{"compound": "rhombohedral Mo₃NbTa₂", "space_group": "R3̄m, #166", "method": "OFR2", "V/N [Å^3/atom]": 17.1}